* rhombohedral HMnNO [R3m]: HSE06 computed band gap 3.25 eV
* cubic Ta-Mn-Co-Ga compound TaMnCoGa [F-43m]: r2SCAN computed band gap 0.19 eV
* rhombohedral barium telluride (Ba3Te2) [R-3m]: HSE06 computed band gap 0.00 eV
* rhombohedral CaFNSr [R3m]: GW (G0W0@r2SCAN) computed band gap 3.22 eV